step c-[CH(O)CH2CH2CHCHCH2CH2CH](ad) → cod(ad) + O(ad) on the (111) facet of Rh, cod: 1,5-cyclooctadiene / rev-vdW-DF2 (remark: this method missed its lab check) / Ea from the adsorbed reactant: 0.76 eV
surface dissociation step AlHF2* + * → AlF2* + H* on Al/Ni-terminated NiAl(110) / rev-vdW-DF2 (remark: this method missed its lab check) / Ea from the adsorbed reactant: 0.05 eV / saddle-point energy with respect to the gaseous reactant: -1.85 eV